DFT results

BeZnS₂ (P3m1, No. 156) by PBE -> lowest optical phonon at the zone centre (negative if imaginary) 110.4 cm⁻¹, mean electronic relative permittivity 5.538
CuPt-ordered GaAlAs₂ (R3m, No. 160), at 2 GPa by MACE-MPA-0 (machine-learned potential) -> lowest optical phonon at the zone centre (negative if imaginary) 71.23 cm⁻¹
SnPb₃S₄ (Cmmm, No. 65), at 2 GPa by LDA -> lowest optical phonon at the zone centre (negative if imaginary) 42.38 cm⁻¹
R8 silicon (R3̄, No. 148), +1% biaxial strain in the (0001) plane by PBE -> lowest optical phonon at the zone centre (negative if imaginary) 134.0 cm⁻¹
WMo (Cmmm), +0.8% uniaxial strain along [001] by EAM (force field) -> lowest optical phonon at the zone centre (negative if imaginary) 146.4 cm⁻¹
Al₃PAs₂ (I4̄m2, No. 119) by r2SCAN+rVV10 -> lowest optical phonon at the zone centre (negative if imaginary) 91.90 cm⁻¹
Ge2As2Te5 (P-3m1) by LDA -> lowest optical phonon at the zone centre (negative if imaginary) -49.74 cm⁻¹
low quartz (silica), +2% biaxial strain in the (0001) plane by BKS (force field) -> lowest optical phonon at the zone centre (negative if imaginary) 158.6 cm⁻¹
Sn₄S₇Se (Pm, No. 6) by SevenNet-l3i5+D3(BJ) (machine-learned potential) -> lowest optical phonon at the zone centre (negative if imaginary) 23.23 cm⁻¹
MoSiC2 (P63mc) by PET-OMat-S (machine-learned potential) -> lowest optical phonon at the zone centre (negative if imaginary) 75.23 cm⁻¹
Pd3Cu3Si2 (Pmmm) by SevenNet-l3i5 (machine-learned potential) -> lowest optical phonon at the zone centre (negative if imaginary) -25.46 cm⁻¹
HgCd2S2Se (P3m1) by LDA -> lowest optical phonon at the zone centre (negative if imaginary) 12.51 cm⁻¹
TiCl4 (P2/c), on the lattice of ZrCl4 by PBE+D3(BJ) -> lowest optical phonon at the zone centre (negative if imaginary) 32.37 cm⁻¹, mean electronic relative permittivity 3.555, long-wavelength refractive index (mean over directions) 1.885
LiRuN (P6₃mc, No. 186), +0.8% biaxial strain in the (0001) plane by PBE -> lowest optical phonon at the zone centre (negative if imaginary) 49.99 cm⁻¹
CuPt-ordered InGaP₂ (R3m, No. 160), +1% biaxial strain in the (0001) plane by GFN1-xTB (tight binding) -> lowest optical phonon at the zone centre (negative if imaginary) 54.79 cm⁻¹
MoWS₄, 2D form, +6% biaxial strain in its plane by GFN1-xTB (tight binding) -> lowest optical phonon at the zone centre (negative if imaginary) 103.7 cm⁻¹
niobium disulfide (P3̄m1, No. 164) by PBE+D3(BJ) -> lowest optical phonon at the zone centre (negative if imaginary) 233.8 cm⁻¹
Nb₄Cr₄CN₃ (Amm2, No. 38) by SevenNet-0 (machine-learned potential) -> lowest optical phonon at the zone centre (negative if imaginary) 88.44 cm⁻¹
Ge6SSe3Te2 (Pm) by PET-OMAD-S (machine-learned potential) -> lowest optical phonon at the zone centre (negative if imaginary) 50.55 cm⁻¹
2H-tungsten diselenide (P6₃/mmc, No. 194), +2% biaxial strain in the (0001) plane by PET-OMat-S+D3(BJ) (machine-learned potential) -> lowest optical phonon at the zone centre (negative if imaginary) 21.48 cm⁻¹
GaAl₂P₃ (P3m1, No. 156) by r2SCAN -> lowest optical phonon at the zone centre (negative if imaginary) 87.64 cm⁻¹, mean electronic relative permittivity 7.976
vanadium disulfide, 2D form, +1.5% uniaxial strain in its plane, at right angles to a shortest lattice vector by revPBE -> lowest optical phonon at the zone centre (negative if imaginary) 183.3 cm⁻¹
B2 cesium chloride, +0.5% biaxial strain in the (111) plane by PBEsol -> lowest optical phonon at the zone centre (negative if imaginary) 89.52 cm⁻¹, mean electronic relative permittivity 2.972, long-wavelength refractive index (mean over directions) 1.724, birefringence (extraordinary less ordinary index) 0.003; vs expt.: unstrained CsCl (CsCl type, Pm-3m): electronic permittivity 2.6 (infrared reflectivity oscillator fit); unstrained CsCl (Pm-3m): refractive index 1.642 (at 589 nm, coordination number 8)
NbSi₃C₄ (P3m1, No. 156) by GFN1-xTB (tight binding) -> lowest optical phonon at the zone centre (negative if imaginary) 86.39 cm⁻¹
Mg₇S₅Se₂ (I4̄m2, No. 119) by SevenNet-l3i5+D3(BJ) (machine-learned potential) -> lowest optical phonon at the zone centre (negative if imaginary) 44.26 cm⁻¹
BaS (P63/mmc), +0.8% uniaxial strain along [1-100] by PBE -> lowest optical phonon at the zone centre (negative if imaginary) 45.83 cm⁻¹
SnSi₃ (P4̄m2, No. 115) by LDA -> lowest optical phonon at the zone centre (negative if imaginary) 93.77 cm⁻¹
CsAgO (I4/mmm, No. 139), started as I-4m2 by PBEsol -> lowest optical phonon at the zone centre (negative if imaginary) 34.21 cm⁻¹, mean electronic relative permittivity 4.013, long-wavelength refractive index (mean over directions) 2.003
GaH2F (P4/mmm) by PBE -> lowest optical phonon at the zone centre (negative if imaginary) 93.05 cm⁻¹
Mn₂Co₄TlGa (R3̄m, No. 166) by PET-OMat-S (machine-learned potential) -> lowest optical phonon at the zone centre (negative if imaginary) 98.90 cm⁻¹
Zn₄HgSnS₆ (P3̄m1, No. 164) by PET-OMat-S (machine-learned potential) -> lowest optical phonon at the zone centre (negative if imaginary) -76.26 cm⁻¹
Hf₄ZrN₅ (R3̄m, No. 166) by PET-MAD-S 1.6 (machine-learned potential) -> lowest optical phonon at the zone centre (negative if imaginary) 79.34 cm⁻¹